Simulation summary

RhPtNi$_2$Ge$_2$ in P4mm
functional: DFT (r2SCAN)
density of states within about 0.4 eV of the Fermi level: 0.470 states/eV per atom

Hf$_3$Zr$_2$C$_4$N in R$\bar{3}$m, neutral vacancy on the Hf sublattice (site 1 of 2), 30 atoms per supercell, pure elements as reference
functional: hybrid DFT (HSE06)
remark: doubtful: it includes the strain energy of another functional's geometry
defect formation energy: 9.89 eV

Hf$_2$Sn$_3$Se$_{10}$ in C2/m, 2D sheet, 2-layer
functional: HSE03
ionization energy: 6.27 eV

Hf4InGa in P4/mcc, neutral Hf-on-Ga antisite, 24-atom cell
functional: optB88-vdW
density of states within about 0.4 eV of the Fermi level: 0.850 states/eV per atom

FeRh$_4$ in I4/mmm
functional: DFT (PBEsol)
remark: not the ground state
volume: 13.1 Å³/atom

Ba$_4$Ca$_8$Al$_3$Pb in Cm
functional: r2SCAN+rVV10
remark: doubtful: it includes the strain energy of another functional's geometry
energy of formation: -0.22 eV/atom

Ga$_3$Al$_3$P$_4$As$_2$ in P$\bar{4}$m2, neutral Cu interstitial defect, 24 atoms per supercell, pure elements as reference
functional: mBEEF
remark: doubtful: it includes the strain energy of another functional's geometry
defect formation energy: 2.08 eV

Ti$_4$GaGeN$_2$ in P$\bar{6}$m2
functional: DFT (r2SCAN)
lattice constant a: 3.007 Å
lattice constant c: 13.09 Å

Rb$_2$NbBr$_2$I$_4$ in C2/m, substitutional Se on the I site (3-fold site), sublattice concentration 1/16
functional: DFT (r2SCAN)
lattice constant a: 10.43 Å
lattice constant b: 11.73 Å
lattice constant c: 7.760 Å
mean distance from the doped site to its nearest neighbour: 2.311 Å
change in volume per atom: -0.572 %

Y$_8$PtSe$_3$S$_4$ in R$\bar{3}$m, neutral B interstitial defect, 32 atoms per supercell, pure elements as reference
functional: r2SCAN+SOC
remark: doubtful: it includes the strain energy of another functional's geometry
defect formation energy: 2.60 eV

NbV$_2$Ga$_2$ in C2/m
functional: PET-OMat-S (machine-learned potential)
lowest optical phonon at the zone centre (negative if imaginary): 151.6 cm⁻¹

MgCu8In3 in P3m1, neutral Cu vacancy (site 1 of 4), 36-atom cell
functional: DFT (PBEsol)
density of states within about 0.4 eV of the Fermi level: 0.296 states/eV per atom

SrCaCuN in Cmcm
functional: DFT (r2SCAN)
lattice constant a: 3.747 Å
lattice constant b: 19.36 Å
lattice constant c: 4.716 Å
density: 3.986 g/cm³
mean distance to the nearest neighbour: 2.487 Å
mean distance from Sr to its 2 nearest neighbours: 2.585 Å

scheelite-type BaWO$_4$ in I4$_1$/a, substitutional Bi on the Ba site, sublattice concentration 1/4
functional: hybrid DFT (HSE06)
calculated widest gap near the Fermi level: 3.897 eV
calculated gap between filled and empty levels: 1.183 eV
net spin moment of the cell: 1 μB
largest spin moment on one atom: 0.460 μB

ζ-V2O5 in C2/m, neutral O vacancy (site 7 of 8), 42-atom cell
functional: PBEsol+DMFT
remark: doubtful: differences from other cells or methods may come from unequal k-meshes, smearings or other settings
largest lasting moment of a d shell in the paramagnet: 0.909 μB
largest instantaneous moment of a d shell: 1.641 μB

HfMn$_2$P$_2$ in I4/mmm, (100) surface, 7.6 Å thick layer
functional: r2SCAN+rVV10
remark: doubtful: the run may have ended in a false, metastable or unconverged electronic or spin state
density of states within about 0.2 eV of the Fermi level: 0.616 states/eV per atom
spin polarisation near the Fermi level: 5.54 %
largest spin moment on one atom: 3.462 μB

Sr$_2$MgS$_3$ in P$\bar{3}$m1, neutral vacancy on the Mg sublattice, 24 atoms per supercell, pure elements as reference
functional: DFT (PBEsol)
remark: doubtful
defect formation energy: 5.84 eV

Cd$_2$Zn$_3$S$_5$ in C2
functional: PBE0
calculated widest gap near the Fermi level: 3.394 eV
calculated gap between filled and empty levels: 3.394 eV

InGa$_4$As$_3$Sb$_2$ in R3m
functional: PET-OMAD-S (machine-learned potential)
lowest optical phonon at the zone centre (negative if imaginary): 32.96 cm⁻¹

TiVCrMn in F$\bar{4}$3m
functional: DFT (LDA)
remark: doubtful: it includes the strain energy of another functional's geometry
energy of formation: -0.14 eV/atom

NiAs-type AlP in P63/mmc, (11-20) surface, 8.9 Å film
functional: DFT (r2SCAN)
mean distance to the nearest neighbour: 2.423 Å
distance between the film's outermost nuclei: 7.757 Å
shortest distance between two atoms: 2.375 Å

Ir$_3$Ga$_2$Al in P4/mmm, substitutional Sn on the Ga site, sublattice concentration 1/8
functional: r2SCAN+SOC
substitution energy: 1.43 eV

NbIrCo in P6$_3$/mmc, (11$\bar{2}$0) surface, 8.4 Å thick layer
functional: DFT (PBEsol)
density of states within about 0.2 eV of the Fermi level: 0.896 states/eV per atom

NbAgCs<sub>2</sub>Se<sub>4</sub> in Fddd, no. 70, W dopant on a Nb site, 1 in 4
functional: hybrid DFT (HSE06)
remark: doubtful: it includes the strain energy of another functional's geometry
substitution energy: 2.65 eV